Calculated properties

Within PET-OMAD-S (machine-learned potential), LaZrSi3 in P63/mmc is found to have a Voigt–Reuss–Hill shear modulus of 53.22 GPa, a modulus of elasticity (Hill average) of 135.4 GPa, a c11 of 191.3 GPa, a c12 of 80.59 GPa, a c13 of 50.14 GPa and a c33 of 156.7 GPa.
BaNaSF in P4/nmm was studied in N12, where its Voigt–Reuss–Hill shear modulus equals 21.19 GPa, its modulus of elasticity (Hill average) equals 54.39 GPa, its c11 equals 83.99 GPa, its c12 equals 15.90 GPa and its c13 equals 29.29 GPa.
Sn3FeRe2 in Cmmm was studied in SevenNet-0 (machine-learned potential), where its Voigt–Reuss–Hill shear modulus equals 21.74 GPa, its modulus of elasticity (Hill average) equals 61.57 GPa, its Poisson's ratio from the Hill-averaged bulk and shear moduli equals 0.416, its polycrystalline P-wave velocity equals 3.737 km/s, its transverse acoustic velocity vT in polycrystalline form equals 1.420 km/s and its θD^el equals 176.3 K.
Within PET-OMat-S (machine-learned potential), V2WC2Si in P63/mmc is found to have a Voigt–Reuss–Hill shear modulus of 123.1 GPa, a modulus of elasticity (Hill average) of 311.1 GPa, a c11 of 364.6 GPa, a c12 of 121.3 GPa, a c13 of 165.9 GPa and a c33 of 337.8 GPa.
TlNa2KBr3Cl in Pm was studied in PET-OMat-S+D3(BJ) (machine-learned potential), where its Voigt–Reuss–Hill shear modulus equals 10.11 GPa, its modulus of elasticity (Hill average) equals 26.02 GPa, its maximum zone-centre vibrational frequency of the computational cell equals 175.4 1/cm, its alloy formation enthalpy from the P2/m parent compounds KNa2TlCl4 and KNa2TlBr4 equals 3.726 meV per atom, its Poisson's ratio from the Hill-averaged bulk and shear moduli equals 0.287 and its polycrystalline P-wave velocity equals 2.924 km/s.
Within GGA-PBEsol, BaNa2P2 in I4/mmm is found to have a Voigt–Reuss–Hill shear modulus of 27.11 GPa, a modulus of elasticity (Hill average) of 65.78 GPa, a c11 of 83.20 GPa, a c12 of 20.29 GPa, a c13 of 18.80 GPa and a c33 of 64.29 GPa.
Within GGA-PBEsol, ordered Hg0.6Zn0.4Te in I-4m2 is found to have a Voigt–Reuss–Hill shear modulus of 16.95 GPa, a modulus of elasticity (Hill average) of 45.15 GPa, a c11 of 71.51 GPa, a c12 of 25.19 GPa, a c13 of 37.91 GPa and a c33 of 58.27 GPa.
Within GGA-PBEsol, La2CSe in P63/mmc is found to have a Voigt–Reuss–Hill shear modulus of 42.41 GPa, a modulus of elasticity (Hill average) of 108.8 GPa, a c11 of 130.8 GPa, a c12 of 58.86 GPa, a c13 of 53.74 GPa and a c33 of 157.1 GPa.
Within EAM (force field), Zr3NiAgCuAl3 in P-6 is found to have a Voigt–Reuss–Hill shear modulus of 17.24 GPa, a modulus of elasticity (Hill average) of 49.02 GPa, a c11 of 116.6 GPa, a c12 of 90.25 GPa, a c13 of 109.5 GPa and a c33 of 128.2 GPa.
Within SevenNet-0 (machine-learned potential), Au5Er in F-43m is found to have a Voigt–Reuss–Hill shear modulus of 16.01 GPa, a modulus of elasticity (Hill average) of 45.87 GPa, a c11 of 123.1 GPa, a c12 of 108.7 GPa, a c44 of 27.11 GPa and a Poisson's ratio from the Hill-averaged bulk and shear moduli of 0.433.
Ir2V5Nb in P-4m2 was studied in PET-MAD-S 1.6 (machine-learned potential), where its Voigt–Reuss–Hill shear modulus equals 112.0 GPa, its modulus of elasticity (Hill average) equals 282.9 GPa, its maximum zone-centre vibrational frequency of the computational cell equals 337.3 1/cm, its alloy formation enthalpy from the Pm-3n parent compounds Nb3Ir and V3Ir equals 49.12 meV per atom, its Poisson's ratio from the Hill-averaged bulk and shear moduli equals 0.263 and its polycrystalline P-wave velocity equals 5.688 km/s.
Pd2NiNb3Ti6 in Cmmm was studied in MACE-MPA-0 (machine-learned potential), where its Voigt–Reuss–Hill shear modulus equals 36.22 GPa, its modulus of elasticity (Hill average) equals 100.0 GPa, its maximum zone-centre vibrational frequency of the computational cell equals 242.4 1/cm, its alloy formation enthalpy from the P4/mmm parent compounds Ti2NbPd and Ti2NbNi equals 6.756 meV per atom, its Poisson's ratio from the Hill-averaged bulk and shear moduli equals 0.381 and its polycrystalline P-wave velocity equals 5.155 km/s.